DFT results

CGe3Si3Sn (P3m1) | rSCAN (remark: doubtful: it includes the strain energy of another functional's geometry) | energy of formation: 0.23 eV per atom
MgPbSe2 (Cm) | DFT-r2SCAN | energy of formation: -1.01 eV per atom
Na2Se4SnZn (Fmm2) | SOGGA | energy of formation: -0.68 eV per atom
Ga2MoTa2 (P4/mbm) | DFT-r2SCAN | energy of formation: -0.27 eV per atom